{"compound": "ZnSiSb2", "space_group": "I-42d", "system": "C on Sb's site, in the growth that favours it most", "method": "r²SCAN+rVV10 with HSE06 band edges", "formation energy with Fermi level at valence band top (charge 0) [eV]": 2.78, "formation energy with Fermi level at valence band top (charge -1) [eV]": 2.80}